Simulation summary

Calculations on SmGaS<sub>3</sub> [Pnma] with DFT (r2SCAN) (remark: 4f moments left out) yield a magnetization M of 0.0 μB/atom.
With r²SCAN+rVV10, we obtain for Bi<sub>2</sub>AsS<sub>2</sub> [C2/m] a BTE-calculated LTC along the a axis at 300 K using r2SCAN of 1.18 W m⁻¹ K⁻¹, a b-axis lattice thermal conductivity at 300 K from the Boltzmann transport equation with r2SCAN of 3.49 W m⁻¹ K⁻¹, a lattice contribution to the c-axis thermal conductivity at 300 K from Boltzmann transport theory at the r2SCAN level of 1.31 W m⁻¹ K⁻¹, a Λ at κ<sub>cum</sub>/κ<sub>L</sub> = 0.5 (r2SCAN phonon BTE, 300 K) of 24.2 nm, an average lattice thermal conductivity κ<sub>L</sub> at 300 K without isotope scattering (Boltzmann transport equation, r2SCAN) of 2.01 W m⁻¹ K⁻¹ and a four-phonon contribution to the total scattering rate of heat-carrying phonons at 300 K (BTE, r2SCAN) of 12.1 %.
Calculations on RbTeO<sub>3</sub> [I4mm] (gap: G0W0) with the Bethe-Salpeter equation (on r²SCAN's bands) yield an E<sub>b</sub>^BSE (lowest singlet exciton) of 0.472 eV, a splitting between the lowest singlet exciton and the first bright exciton of 66 meV, an E(first non-dark singlet) − E(S<sub>1</sub>) of 66 meV, a total oscillator strength of the first bright excitonic transition of 5.64 per nm³, a first bright exciton's oscillator strength in its most strongly absorbed polarisation of 8.5 per nm³ and a singlet–triplet energy gap ΔE<sub>ST</sub> of 163.6 meV.
Calculations on In3Ga4AlSe12S8 [P1] with r²SCAN+rVV10 yield a magnetization M of 0.0 μB/atom.